Calculations on GeInSbTe3 (space group P3m1) (fixed InGeGaTe3 cell) with r2SCAN yield a 300 K lattice-scattering resistivity in the basal plane of 45.28 micro-ohm cm, a phonon-induced electrical resistivity in the c direction at 300 K of 56.94 micro-ohm cm, a λ of 0.210 and an electron mean free path λ (300 K) of 17.05 nm.
With r2SCAN, we obtain for ZrTiAl6 (space group P4/mmm) a 300 K lattice-scattering resistivity in the basal plane of 11.11 micro-ohm cm, a phonon-induced electrical resistivity in the c direction at 300 K of 11.59 micro-ohm cm, a λ of 0.367 and an electron mean free path λ (300 K) of 9.386 nm.
Calculations on InPd5 (space group R32) (fixed Ag5In cell) with PBEsol yield a 300 K lattice-scattering resistivity in the basal plane of 12.31 micro-ohm cm, a phonon-induced electrical resistivity in the c direction at 300 K of 24.22 micro-ohm cm, a λ of 0.207 and an electron mean free path λ (300 K) of 9.620 nm.
Calculations on N3Zr4 (space group I4/mmm) with r2SCAN yield a 300 K lattice-scattering resistivity in the basal plane of 48.36 micro-ohm cm, a phonon-induced electrical resistivity in the c direction at 300 K of 41.45 micro-ohm cm, a λ of 0.781 and an electron mean free path λ (300 K) of 3.801 nm.
Calculations on Al5Mo (space group R-3c) with r2SCAN yield a 300 K lattice-scattering resistivity in the basal plane of 20.56 micro-ohm cm, a phonon-induced electrical resistivity in the c direction at 300 K of 20.37 micro-ohm cm, a λ of 0.307 and an electron mean free path λ (300 K) of 11.56 nm.
Calculations on Mo2Si8WZr (space group P4/mmm) with r2SCAN yield a 300 K lattice-scattering resistivity in the basal plane of 18.36 micro-ohm cm, a phonon-induced electrical resistivity in the c direction at 300 K of 59.73 micro-ohm cm, a λ of 0.368 and an electron mean free path λ (300 K) of 13.98 nm.
Calculations on Pd2Pt (space group P-3m1) with PBEsol yield a 300 K lattice-scattering resistivity in the basal plane of 8.713 micro-ohm cm, a phonon-induced electrical resistivity in the c direction at 300 K of 8.705 micro-ohm cm, a λ of 0.355 and an electron mean free path λ (300 K) of 6.928 nm.
With r2SCAN, we obtain for ordered Zr0.5Hf0.5Ga3 (space group P4/mmm) a 300 K lattice-scattering resistivity in the basal plane of 13.61 micro-ohm cm, a phonon-induced electrical resistivity in the c direction at 300 K of 13.51 micro-ohm cm, a λ of 0.654 and an electron mean free path λ (300 K) of 6.984 nm.
With PBEsol, we obtain for C2NbV (space group R-3m) a 300 K lattice-scattering resistivity in the basal plane of 30.99 micro-ohm cm, a phonon-induced electrical resistivity in the c direction at 300 K of 32.86 micro-ohm cm, a λ of 0.780 and an electron mean free path λ (300 K) of 3.247 nm.
With r2SCAN, we obtain for La3N2S (space group P-3m1) a 300 K lattice-scattering resistivity in the basal plane of 26.91 micro-ohm cm, a phonon-induced electrical resistivity in the c direction at 300 K of 155.9 micro-ohm cm, a λ of 0.317 and an electron mean free path λ (300 K) of 7.689 nm.
Calculations on GePd3 (space group I4/mcm) with r2SCAN yield a 300 K lattice-scattering resistivity in the basal plane of 38.18 micro-ohm cm, a phonon-induced electrical resistivity in the c direction at 300 K of 46.93 micro-ohm cm, a λ of 0.216 and an electron mean free path λ (300 K) of 13.70 nm.
With r2SCAN, we obtain for AlCaPt2Sc (space group I-4m2) a 300 K lattice-scattering resistivity in the basal plane of 22.66 micro-ohm cm, a phonon-induced electrical resistivity in the c direction at 300 K of 21.62 micro-ohm cm, a λ of 0.315 and an electron mean free path λ (300 K) of 7.617 nm.